DFT results

a free-standing (112) film of 8 cation layers cut from tetragonal (P42/nmc) HfO2 (indexed on a 3.6 × 3.6 × 5.2 Å cell, with 1 HF taken up on each face per 36 Å² cell) was studied in r²SCAN+rVV10 (remark: not checked against measurements; it may have no barrier to the lower form; only metastable), where its effective CN in cation plane 1, numbered from the surface inward and averaged over both faces equals 5.6, its effective CN in cation plane 2, numbered from the surface inward and averaged over both faces equals 6.1, its effective CN in cation plane 3, numbered from the surface inward and averaged over both faces equals 7.2 and its effective CN in cation plane 4, numbered from the surface inward and averaged over both faces equals 6.4.

a t-Hf₀.₅Zr₀.₅O₂ (110) slab in vacuum (P42/nmc, 6 cation layers) (1 NH-for-O substitution(s) per 26 Å² surface cell on each side, layer-by-layer Hf/Zr ordering, indices of the 3.6 × 3.6 × 5.2 Å bulk cell) was studied in r²SCAN+rVV10 (remark: not checked against measurements; it may have no barrier to the lower form; only metastable), where its effective CN in cation plane 1, numbered from the surface inward and averaged over both faces equals 5.0, its effective CN in cation plane 2, numbered from the surface inward and averaged over both faces equals 6.5 and its effective CN in cation plane 3, numbered from the surface inward and averaged over both faces equals 6.4.

Within r²SCAN+rVV10, a (100)-cut slab of B1-GaN (Fm-3m) with 8 cationic layers and vacuum on both sides (clean surface) (remark: not checked against measurements) is found to have an effective CN in cation plane 1, numbered from the surface inward and averaged over both faces of 5.0, an effective CN in cation plane 2, numbered from the surface inward and averaged over both faces of 6.0, an effective CN in cation plane 3, numbered from the surface inward and averaged over both faces of 6.0 and an effective CN in cation plane 4, numbered from the surface inward and averaged over both faces of 6.0.

an unsupported w-ZnO(101̄0) film (P6_3mc, 6 cation layers) (2×1 lateral supercell (A = 34 Å²), top and bottom surfaces each carrying 2 HCl) was studied in r²SCAN+rVV10 (remark: not checked against measurements), where its effective CN in cation plane 1, numbered from the surface inward and averaged over both faces equals 4.4, its effective CN in cation plane 2, numbered from the surface inward and averaged over both faces equals 4.0 and its effective CN in cation plane 3, numbered from the surface inward and averaged over both faces equals 4.0.